{"formula": "orthorhombic CrNiP (chromium nickel phosphide)", "sg": "Pnma", "case": "(010) slab, 7.0 Å film", "xc": "PBEsol+DMFT", "remark": "not the ground state", "largest lasting moment of a d shell in the paramagnet [μB]": 3.796, "largest instantaneous moment of a d shell [μB]": 3.970}
{"formula": "hexagonal Ti-Fe-Sn compound TiFe6Sn6", "sg": "P6/mmm", "case": "V(Sn) (q = 0) (site 1 of 3), 39-atom cell", "xc": "PBEsol+DMFT", "remark": "not the ground state", "largest lasting moment of a d shell in the paramagnet [μB]": 1.840, "largest instantaneous moment of a d shell [μB]": 2.345}
{"formula": "CaMnFeSi2", "sg": "I-4m2", "case": "(100) surface, 3.8 Å film", "xc": "PBEsol+DMFT", "largest lasting moment of a d shell in the paramagnet [μB]": 3.428, "largest instantaneous moment of a d shell [μB]": 3.585}
{"formula": "tetragonal Co-Pt compound CoPt2", "sg": "I41/amd", "xc": "PBEsol+DMFT", "largest lasting moment of a d shell in the paramagnet [μB]": 1.486, "largest instantaneous moment of a d shell [μB]": 1.878, "mass enhancement of the quasiparticles": 2.973}
{"formula": "CaFe2Si2", "sg": "I4/mmm", "case": "Ge substituting for Si, 1 in 10", "xc": "PBEsol+DMFT", "largest lasting moment of a d shell in the paramagnet [μB]": 1.211, "largest instantaneous moment of a d shell [μB]": 2.043}
{"formula": "rhombohedral Mg-Co-Ga compound Mg2Co3Ga", "sg": "R-3m", "xc": "PBEsol+DMFT", "largest lasting moment of a d shell in the paramagnet [μB]": 0.715, "largest instantaneous moment of a d shell [μB]": 1.507}
{"formula": "HfFe5B2", "sg": "Immm", "xc": "PBEsol+DMFT", "largest lasting moment of a d shell in the paramagnet [μB]": 1.215, "largest instantaneous moment of a d shell [μB]": 2.048}
{"formula": "Sc4Ru3Fe", "sg": "I4/mmm", "xc": "PBEsol+DMFT", "largest lasting moment of a d shell in the paramagnet [μB]": 1.954, "largest instantaneous moment of a d shell [μB]": 2.334, "mass enhancement of the quasiparticles": 2.648}
{"formula": "tetragonal MgMnNi2N (magnesium manganese nickel nitride)", "sg": "P4/mmm", "xc": "PBEsol+DMFT", "largest lasting moment of a d shell in the paramagnet [μB]": 3.174, "largest instantaneous moment of a d shell [μB]": 3.382}
{"formula": "rhombohedral Ti2CAs", "sg": "R-3m", "xc": "PBEsol+DMFT", "largest lasting moment of a d shell in the paramagnet [μB]": 0.098, "largest instantaneous moment of a d shell [μB]": 1.550}
{"formula": "CrFe3Ir4", "sg": "I4/mmm", "case": "(100) surface, 3.7 Å film", "xc": "PBEsol+DMFT", "largest lasting moment of a d shell in the paramagnet [μB]": 2.345, "largest instantaneous moment of a d shell [μB]": 2.663}
{"formula": "rhombohedral Zr-V-Al compound Zr2VAl3", "sg": "R-3m", "case": "Al(Zr) (q = 0), 24-atom cell", "xc": "PBEsol+DMFT", "largest lasting moment of a d shell in the paramagnet [μB]": 0.832, "largest instantaneous moment of a d shell [μB]": 2.115}
{"formula": "trigonal Co-Au-Ag-Sn compound CoAuAgSn2", "sg": "P3m1", "case": "(11-20) slab, 4.3 Å film", "xc": "PBEsol+DMFT", "largest lasting moment of a d shell in the paramagnet [μB]": 0.768, "largest instantaneous moment of a d shell [μB]": 1.550, "mass enhancement of the quasiparticles": 2.043}
{"formula": "rhombohedral HfNb2Cr2N5 (hafnium niobium chromium nitride)", "sg": "R3m", "xc": "PBEsol+DMFT", "largest lasting moment of a d shell in the paramagnet [μB]": 2.498, "largest instantaneous moment of a d shell [μB]": 2.817}
{"formula": "bcc V", "xc": "PBEsol+DMFT", "largest lasting moment of a d shell in the paramagnet [μB]": 0.347, "largest instantaneous moment of a d shell [μB]": 1.931}
{"formula": "cubic Co8N (cobalt nitride)", "sg": "Fm-3m", "case": "(111) slab, 12.3 Å film", "xc": "PBEsol+DMFT", "largest lasting moment of a d shell in the paramagnet [μB]": 1.543, "largest instantaneous moment of a d shell [μB]": 1.863, "mass enhancement of the quasiparticles": 2.688}